Compound	Symmetry	Case	Theory	Remark	Lowest optical phonon at the zone centre (negative if imaginary) [cm⁻¹]
Ru4CSi3	R3	-	PBEsol	-	156.9
ordered In0.5Ga0.5S	-	two-dimensional crystal	LDA	-	55.27
tellurium-I	-	+2% (0001) biaxial strain, out-of-plane dimension fixed	CHGNet 0.3.0 (machine-learned potential)	doubtful: it relaxed to a cell whose proportions differ from the given one's by over 8%	11.82
trimagnesium diphosphide (Mg3P2)	Pn-3m	under biaxial strain of +1.5% in the (111) plane	r²SCAN	-	41.89
ordered In0.5Ga0.5N	P3m1	[0001] axis strained uniaxially by +2.4%	GFN1-xTB (tight binding)	-	80.50
magnesium tin nitride (MgSnN2)	R3m	keeping the MgGeN2 lattice	PET-MAD-S 1.6 (machine-learned potential)	-	97.10
ordered PtS0.5Se0.5	P-6m2	-	MACE-MPA-0 (machine-learned potential)	-	-163.7
wurtzite SiGe	P63mc	-1.5% uniaxial strain along [11-20]	PW91	-	69.43
BiAlO3	P3m1	-	PBE+D3(BJ)	-	88.89
zinc-blende FeN	F-43m	+1.2% biaxial strain in the (001) plane	PBE	-	615.9
wurtzite magnesium telluride	-	+1.5% (0001) biaxial strain, out-of-plane dimension fixed	PBE	-	41.45
In3PAs2	Imm2	-	r2SCAN+D3(BJ)	-	54.74
tetrataenite (NiFe)	-	under biaxial strain of -2% in the (001) plane	PBEsol	-	210.5
Ba2AgSb	Fm-3m	under biaxial strain of +3% in the (001) plane	TPSS	-	49.50
Ru2PtNi	P3m1	-	PBE	-	70.63
1T-titanium(IV) selenide	-	under biaxial strain of -2.4% in the (0001) plane	LDA	-	144.5